ZrTiB<sub>4</sub> (P6/mmm)
functional: PET-OMAD-S (machine-learned potential)
volume: 9.2 Å³ per atom

LaBa<sub>3</sub>O<sub>4</sub> (C2/m)
functional: HISS
volume: 19.7 Å³ per atom

Cd<sub>2</sub>K<sub>2</sub>OSe<sub>2</sub> (C2/m)
functional: MS-PBEl
volume: 27.0 Å³ per atom

Ti<sub>2</sub>Zr<sub>2</sub>GeSi (P4mm), +1% biaxial strain in the (001) plane
functional: HISS
volume: 17.9 Å³ per atom